First-principles data

Calculations on *SiH2F2 → *SiH2F + *F on CoSi2(111) (Si-terminated) with optB88-vdW//rev-vdW-DF2 (remark: not checked against measurements) yield a surface reaction energy ΔE, each adsorbate in its own cell of -0.30 eV. Calculations on Al3Ta [I4/mmm] (0.2 at.% excess Al, D022 structure) with PBEsol + dilute-defect thermodynamics (remark: the same calculation in r2SCAN missed its lab check on diffusion in compounds) yield a Q_eff for basal-plane diffusion via Al vacancies at 300 °C, E_f + E_m of 3.06 eV, an E_a = E_f + E_m for diffusion in the ab plane mediated by Al antisite-vacancy pairs at 300 °C, effective value of 4.85 eV, an E_a = E_f + E_m for diffusion in the ab plane mediated by Ta antisite-vacancy pairs at 300 °C, effective value of 6.18 eV, a basal-plane apparent activation energy for diffusion by the Al interstitial mechanism at 300 °C, formation plus migration of 4.75 eV and a basal-plane apparent activation energy for diffusion by the Ta interstitial mechanism at 300 °C, formation plus migration of 8.77 eV.